Calculated properties

[r2SCAN+D3(BJ)-ATM] Ti3C2Si in P63/mmc, Al substituting for Ti (6-fold site), 1 in 24: substitution energy = 2.95 eV
[hybrid DFT (HSE06)] Nb3S4 in #176, Ru atom occupying a Nb lattice site (Ru_Nb), substitution level 1/12: substitution energy = 1.95 eV
[MACE-MPA-0 (machine-learned potential)] Rb2Ag2GeS4 in C2/c, Na substituting for Ag (site 1 of 2), 1 in 8: substitution energy = -1.37 eV
[DFT (r2SCAN)] Pd6NiAu2Sn6 in #156, In atom occupying a Sn lattice site (In_Sn) (site 4 of 6), substitution level 1/18: substitution energy = -0.29 eV
[DFT (r2SCAN)] ordered Cd0.375Zn0.625O in #156, Ni atom occupying a Zn lattice site (Ni_Zn) (site 5 of 5), substitution level 1/15 (remark: doubtful: the run may have ended in a false, metastable or unconverged electronic or spin state): substitution energy = 1.94 eV
[optB88-vdW] PdAu3In in C2/c, Hg substituting for In, 1 in 6 (remark: doubtful: it includes the strain energy of another functional's geometry): substitution energy = 0.18 eV
[hybrid DFT (HSE06)] Ba2Pd6CuP in #166, Ag atom occupying a Cu lattice site (Ag_Cu), substitution level 1/4: substitution energy = 0.60 eV
[rev-vdW-DF2] 2H-WSe2 in #194, Hf atom occupying a W lattice site (Hf_W), substitution level 1/8 (remark: doubtful: it includes the strain energy of another functional's geometry): substitution energy = -0.89 eV
[r2SCAN+SOC] Ru2B3 in #194, Cl atom occupying a B lattice site (Cl_B) (6-fold site), substitution level 1/24: substitution energy = 5.72 eV
[DFT (r2SCAN)] MgCdZn4O6 in #6, In atom occupying a Mg lattice site (In_Mg), substitution level 1/4: substitution energy = 2.94 eV
[DFT (PBEsol)] BaZn2 in #74, Ca atom occupying a Ba lattice site (Ca_Ba), substitution level 1/8: substitution energy = -0.11 eV
[GAM] BaRu2O8 in P-1, N substituting for O (site 3 of 3), 1 in 24 (remark: doubtful: it includes the strain energy of another functional's geometry): substitution energy = 2.30 eV
[DFT (PBEsol)] HfNbCoSi2 in C2/m, Ge substituting for Si (next to 3 Co, 4 Hf, 1 Nb and 1 Si), 1 in 12: substitution energy = 0.74 eV
[PET-OMat-S (machine-learned potential)] BaCu2O2 in I41/amd, Cs substituting for Ba, 1 in 6: substitution energy = 2.39 eV
[hybrid DFT (HSE06)] LaCo4B4 in #86, Sr atom occupying a La lattice site (Sr_La), substitution level 1/4: substitution energy = 1.33 eV
[hybrid DFT (HSE06)] Ca4Cu3Al in #25, Pt atom occupying a Cu lattice site (Pt_Cu) (site 1 of 3), substitution level 1/12: substitution energy = -2.00 eV